1. intermetallic Lu$_3$HfPd$_4$ (space group Cm), +1.6% uniaxial strain parallel to [001]: PBEsol softest optical mode frequency at q = 0 (negative if unstable) 23.71 cm⁻¹
2. In$_2$Al$_2$AsSb$_3$ (space group P3m1): r²SCAN softest optical mode frequency at q = 0 (negative if unstable) 33.02 cm⁻¹
3. intermetallic IrRhPt$_{10}$ (space group I4/mmm), P = 3 GPa: SevenNet-0 (machine-learned potential) softest optical mode frequency at q = 0 (negative if unstable) 43.36 cm⁻¹
4. Cs$_2$HfCl$_4$Br$_2$ (space group I4/mmm): r²SCAN+D3(BJ)-ATM softest optical mode frequency at q = 0 (negative if unstable) 38.49 cm⁻¹, relative permittivity ε$_r$ (electronic contribution, averaged over directions) 2.956, direction-averaged n(0) 1.719, signed birefringence (n$_ε$ − n$_ω$) 0.034
5. Cd$_5$Hg$_3$S$_8$ (cadmium mercury sulfide) (space group P3m1), (0001) biaxial strain, ε = -1%: r²SCAN softest optical mode frequency at q = 0 (negative if unstable) 15.46 cm⁻¹
6. intermetallic RhPt$_3$Zn$_4$ (space group P4/mmm), [100]–[001] shear strain: +3%: PBEsol softest optical mode frequency at q = 0 (negative if unstable) 68.67 cm⁻¹
7. Mg$_2$CdZnSe$_4$ (magnesium cadmium zinc selenide) (space group Cm), (001) biaxial strain, ε = -0.8%: r²SCAN softest optical mode frequency at q = 0 (negative if unstable) 43.88 cm⁻¹, relative permittivity ε$_r$ (electronic contribution, averaged over directions) 5.187, direction-averaged n(0) 2.277
8. Ca$_2$CdNSb (space group P4/mmm): HSE06 softest optical mode frequency at q = 0 (negative if unstable) 36.47 cm⁻¹
9. M-type YTaO$_4$: r²SCAN softest optical mode frequency at q = 0 (negative if unstable) 114.5 cm⁻¹, directionally averaged lattice thermal conductivity κ$_L$ at 300 K 5.463 W/m-K, isotropic average of the lattice thermal conductivity tensor at 300 K in the absence of isotopic disorder 5.465 W/m-K
10. intermetallic YPb$_2$ (space group Cmcm), +1.5% equibiaxial strain in (100), other strain components zero: PET-MAD-S 1.6 (machine-learned potential) softest optical mode frequency at q = 0 (negative if unstable) 26.96 cm⁻¹
11. intermetallic Ta$_3$Nb$_4$ (space group I4/mmm): PET-OMat-S (machine-learned potential) softest optical mode frequency at q = 0 (negative if unstable) 27.22 cm⁻¹
12. MgZn3TeSe3 (space group Pm): r²SCAN softest optical mode frequency at q = 0 (negative if unstable) 53.10 cm⁻¹
13. KSrRhF6 (space group P312): PBEsol softest optical mode frequency at q = 0 (negative if unstable) -46.21 cm⁻¹, relative permittivity ε$_r$ (electronic contribution, averaged over directions) 2.418, direction-averaged n(0) 1.555, signed birefringence (n$_ε$ − n$_ω$) -0.015
14. KLiZnTe2 (space group P3m1): r²SCAN softest optical mode frequency at q = 0 (negative if unstable) 52.75 cm⁻¹
15. CsZnTlF$_4$ (cesium zinc thallium fluoride) (space group I4mm): PBEsol softest optical mode frequency at q = 0 (negative if unstable) 32.66 cm⁻¹, relative permittivity ε$_r$ (electronic contribution, averaged over directions) 2.964, direction-averaged n(0) 1.722, signed birefringence (n$_ε$ − n$_ω$) -0.043
16. K2AgSbO4 (space group I-4), -2% biaxial strain in the (001) plane: r²SCAN softest optical mode frequency at q = 0 (negative if unstable) -31.72 cm⁻¹